DFT results

film of ε-GaSe(0001) on CaF2(111) by r²SCAN+rVV10 => work of separation 0.322 J/m², shortest distance across 3.34 Å, interface dipole -0.272 eV
film of Bi3Se4(0001) on GeSe(001) by r²SCAN+rVV10 (remark: this method failed a lab check: work of separation) => work of separation 0.234 J/m²
film of Ti8C5(01-12) on tetragonal YSi2(001) by r²SCAN+rVV10 => work of separation 3.19 J/m², shortest distance across 1.88 Å, contact potential -0.954 eV
film of Co2B(110) on Au(110), fit 4 by r²SCAN+rVV10 => work of separation 3.25 J/m², shortest distance across 2.52 Å, contact potential -0.288 eV
film of monoclinic Al2O3(100) on GaAs(100) by r²SCAN+rVV10 => work of separation 0.468 J/m², shortest distance across 2.18 Å, interface dipole -0.877 eV
Pm-3n Cr3Si(100) on Fm-3m TbN(100) by r²SCAN+rVV10 (remark: this method failed a lab check: work of separation) => work of separation 2.47 J/m²
Mo(110) on TaN-ended TaN(11−21) (ε-TaN structure) by r²SCAN+rVV10 => work of separation 3.63 J/m², work of adhesion (at most twice the metal's surface energy) 3.63 J/m², contact angle 85.6 degrees, spacing 2.02 Å
film of LaBO3(100) on Ga2Te5(101) by r²SCAN+rVV10 => work of separation 0.629 J/m², shortest distance across 1.87 Å, interface dipole -1.36 eV
WO3(−101)/Cu(001) interface by r²SCAN+rVV10 (remark: this method failed a lab check: a work of adhesion's change between two substrates) => work of separation 0.860 J/m², work of adhesion (at most twice the metal's surface energy) 0.860 J/m², contact angle 125 degrees
film of δ-NbN(100) on Cs2ZrCl6(100) by r²SCAN+rVV10 (remark: this method failed a lab check: work of separation) => work of separation 0.312 J/m²
film of CdF2(111) on ZnO(0001)B, fit 2 by r²SCAN+rVV10 => work of separation 1.31 J/m², shortest distance across 2.13 Å
Fm-3m Pt(111) on P63/mmc Zr3Al3C5(0001) by r²SCAN+rVV10 => work of separation 4.38 J/m², shortest distance across 2.39 Å, contact potential 3.06 eV
film of BaSe(100) on SnO2(110) by r²SCAN+rVV10 => work of separation 0.791 J/m², shortest distance across 2.90 Å, interface dipole -1.46 eV
film of B(01-12) on monoclinic BiVO4(010) by r²SCAN+rVV10 => work of separation 3.08 J/m², shortest distance across 1.42 Å, interface dipole 0.0467 eV
Cmcm NbB(010) on Fm-3m PmPo(100) by r²SCAN+rVV10 => work of separation 2.48 J/m², shortest distance across 3.01 Å, contact potential 0.797 eV
film of Cu2S(101) on Ba3As2O8(01-12) by r²SCAN+rVV10 => work of separation 0.610 J/m², shortest distance across 1.92 Å, interface dipole 1.67 eV
film of SrIn2P2(0001) on Ge2Sb2Te5(0001), fit 2 by r²SCAN+rVV10 => work of separation 0.699 J/m², shortest distance across 2.93 Å
film of YB2(11-20) on Ta2O5(110) by r²SCAN+rVV10 (remark: this method failed a lab check: work of separation) => work of separation 2.08 J/m²
Pm-3m YMg(110) on F-43m BN(110) by r²SCAN+rVV10 (remark: this method failed a lab check: work of separation) => work of separation 1.63 J/m²
film of RbCl(110) on rhombohedral BaTiO3(11-20), fit 2 by r²SCAN+rVV10 => work of separation 0.558 J/m², shortest distance across 2.73 Å, interface dipole -1.03 eV
film of Cu3Au(110) on CeO2(110) by r²SCAN+rVV10 (remark: this method failed a lab check: work of separation) => work of separation 2.06 J/m²
Fm-3m Pt(110) on Cmcm YGe(001), fit 4 by r²SCAN+rVV10 => work of separation 4.56 J/m², shortest distance across 2.39 Å, contact potential 2.17 eV
film of InAs(110) on MgO(100), fit 2 by r²SCAN+rVV10 => work of separation 0.287 J/m², shortest distance across 3.15 Å, interface dipole 0.217 eV
R-3m PdCoO2(01-15) on Fm-3m Mg2Sn(111) by r²SCAN+rVV10 (remark: this method failed a lab check: work of separation) => work of separation 2.66 J/m²